Crystal	Space group	Functional	Result
InAlWO6	P-31c, no. 163	r²SCAN	number of electrons in occupied 5d states per W atom 3.0; VBM-referenced center of mass of the occupied W 5d partial DOS -4.24 eV; number of electrons in occupied 2p states per O atom 4.9; VBM-referenced center of mass of the occupied O 2p partial DOS -2.35 eV
Hf4C2Se	R-3m, no. 166	r²SCAN	avg. Bader charge (Hf) 1.46 e; avg. Bader charge (C) -2.28 e; avg. Bader charge (Se) -1.28 e
Mg5Ag2Ga12	C2/m, no. 12	r²SCAN	shortest Ga–Ga bond length 2.53 Å; nearest-neighbour Ag–Ga distance 2.65 Å; nearest-neighbour Mg–Ga distance 2.80 Å
C2H2O4·2H2O	P21/c	r2SCAN+rVV10	mh* at 16° from [10−1] 3.2 m₀; hole effective mass along b 25 m₀
Sc2InSi	Amm2, no. 38	r²SCAN	number of electrons in occupied 3d states per Sc atom 1.8; occupied Sc 3d band center relative to the Fermi level -1.50 eV; number of electrons in occupied 5s states per In atom 1.2; occupied In 5s band center relative to the Fermi level -6.05 eV; number of electrons in occupied 5p states per In atom 2.5; occupied In 5p band center relative to the Fermi level -2.59 eV
BiTaO4	I41/a, no. 88	r²SCAN	effective mass of conduction electrons within the a–b plane 0.89 m₀; electron effective mass along c 18 m₀
Nb5Rh6Ga	Immm	r²SCAN	B0 233 GPa
RbAu(SO4)2	P-1, no. 2	r²SCAN	unsigned quadrupole coupling constant (QCC) of S 9.24 MHz; highest-frequency S NQR line 5.09 MHz
Ni3Pd3Pt2	Immm, no. 71	r²SCAN	saturation magnetic polarisation Js 0.48 T; spin polarisation at the Fermi level -76 %
ScTi2Al3	Imma, no. 74	r²SCAN	cell volume per atom 17.2 A^3/atom
Ca4Ta2O9	P-3c1	HSE	calculated minimum direct band gap 6.28 eV; bandgap calculated with spin–orbit coupling (SOC) 6.24 eV; calculated direct band gap with SOC 6.24 eV
Na4Al3Si3O12Br	P-43n	r²SCAN	K/μ 1.95; longitudinal sound velocity vL 6.37 km s⁻¹; speed of sound (transverse waves) 3.51 km s⁻¹; mean sound speed 3.92 km s⁻¹; Debye temperature (ΘD) 468 K; minimal lattice thermal conductivity (k_min) 1.2 W/m·K